Computed values

Sr3AsSb in Pm-3m, at p = 2 GPa by DFT (PBEsol) (remark: doubtful: the gap is so narrow that the bands may be inverted) -> hole conductivity effective mass (directional harmonic mean) 0.074 mₑ
Sc2In3GaN6 in Cm, +2.4% biaxial strain in the (001) plane, other dimensions held by DFT (LDA) -> hole conductivity effective mass (directional harmonic mean) 0.670 mₑ
Sn2SeO3 in R-3m by DFT (PBEsol) (remark: doubtful) -> hole conductivity effective mass (directional harmonic mean) 1.272 mₑ
Sn5ZnO6 in Pmm2, under uniaxial strain of +2% in the [010] direction, other dimensions fixed by r2SCAN+D3(BJ) -> hole conductivity effective mass (directional harmonic mean) 0.920 mₑ, total energy per atom referenced to zero strain 1.815 meV per atom, uniaxial stress (tension positive) 1.953 GPa
InAl3PAs3 in Pm, -2.4% uniaxial strain along [001], other dimensions held by DFT (LDA) -> hole conductivity effective mass (directional harmonic mean) 0.238 mₑ
glaserite-type K1.5Na0.5CrO4, +2% uniaxial strain parallel to [0001] by DFT (r2SCAN) (remark: doubtful) -> hole conductivity effective mass (directional harmonic mean) 3.885 mₑ
AgPbLaTeO6 in F-43m by DFT (PBE) (remark: doubtful: the gap is so narrow that the bands may be inverted) -> hole conductivity effective mass (directional harmonic mean) 0.697 mₑ
ScBiAl2O6 in R3, +3% equibiaxial strain in (0001), other strain components zero by DFT (r2SCAN) -> hole conductivity effective mass (directional harmonic mean) 1.788 mₑ, total energy per atom referenced to zero strain 27.26 meV per atom, avg. in-plane stress (+ = tension) 13.57 GPa